Simulation summary

| Crystal | System | Functional | Remark | Excess normal force per unit width per face along the 7.25 Å cell edge (positive in tension) [N/m] | Excess stress per surface transverse to the 7.25 Å cell edge (positive values tensile) [N/m] | Excess shear stress abs(σ12) per slab surface (axis 1 along the 7.25 Å lattice vector) [N/m] |
|---|---|---|---|---|---|---|
| substrate-free HfO2 film 3 cation layers thick, cut parallel to the (011) plane of the antipolar Pbca crystal | indices in the a, b, c = 10.0, 5.2, 5.0 Å setting, adsorbate-free | r²SCAN+rVV10 | not checked against measurements; the film left that phase as it relaxed, and what it became depends on the search | 0.49 | 1.82 | 0.02 |